{"compound": "HgZn2Co3Zr3", "space_group": "Amm2, #38", "system": "-4.5% (001) biaxial strain, out-of-plane dimension fixed", "method": "r²SCAN", "computed band gap [eV]": 0.00}